First-principles data

compound  space group  system  functional  remark  highest zone-center phonon [cm-1]  measured
In1 Sb1 Ti1  P4/nmm  -  PET-OMat-S (machine-learned potential)  without LO-TO splitting  212  -
Ag2 Mg1 S4 Sn1  P-42m  -2% biaxial strain in the (001) plane  DFT-PBEsol  without LO-TO splitting  357  -
Ba1 H4 N4 Sr3  Imm2  -  DFT-PBEsol  without LO-TO splitting  3188  -
Au1 Ba1 Cu1  P-6m2  -  BLYP  without LO-TO splitting  130  -
Ba1 Ge4 P4 Sr1  P2/m  -  r2SCAN+rVV10  without LO-TO splitting  310  -
Ag2GaBO4  I-4  -  DFT (LDA)  without LO-TO splitting  884  -
As2 Cs1 Mg2 Na1  P4mm  -  PET-OMat-S (machine-learned potential)  without LO-TO splitting  286  -
Hf2 Pt1 Si2  Immm  -  DFT-r2SCAN  without LO-TO splitting  479  -
copper selenophosphate  P-43m  -0.5% biaxial strain in the (001) plane  DFT-PBEsol  without LO-TO splitting  311  -
Ba1 Cu3 Pt2  P6/mmm  -  PET-OMat-S (machine-learned potential)  without LO-TO splitting  214  -
Mg2HgZnS4  R3m  -  DFT-r2SCAN  without LO-TO splitting  400  -
N1 Sc1 Ti1  P-6m2  -  DFT-r2SCAN  without LO-TO splitting  610  -
rutile SnO2  P42/mnm  +3% biaxial strain in the (100) plane, other dimensions held  DFT-PBEsol  without LO-TO splitting  664  unstrained SnO2 (rutile, P42/mnm): highest zone-centre phonon 782 cm⁻¹ (single crystal, B2g)
Lu4 N2 S1 Sn1  P-6m2  -  PET-MAD-S 1.6 (machine-learned potential)  without LO-TO splitting  396  -
V3SnN  Pm-3m  -  vdW-DF3-opt2  without LO-TO splitting  626  -
Ba3 O9 Pb1 Ta2  P-3m1  -  DFT-PBEsol  without LO-TO splitting  807  -